- zinc-blende NbN (F-43m): PBE (remark: doubtful: it includes the strain energy of another functional's geometry) formation energy -0.7 eV per atom; vs measured: NbN (phase not stated): formation enthalpy = -59 kcal/mol (298 K)